{"compound": "BiGa24In8P31", "space_group": "R3m, rhombohedral", "method": "r²SCANh", "total magnetic moment per atom [μB per atom]": 0.0}
{"compound": "(101) Pt2SrAs2 surface", "space_group": "I4/mmm, tetragonal", "method": "r2SCAN", "work function Φ [eV]": 4.6}
{"compound": "(10-1) Ga15V47TiBC16 surface", "space_group": "P1, triclinic", "method": "r2SCAN", "surface formation energy [J/m²]": 2.3}
{"compound": "NbSc4Sr2Ba3O13", "space_group": "P2/m, monoclinic", "method": "r2SCAN", "remark": "the magnetic order is undecided", "maximum atomic magnetic moment μ_max [μ_B]": 0.04, "saturation magnetisation μ_0M_s [T]": 0.03, "absolute value of the spin polarization at EF [%]": 57}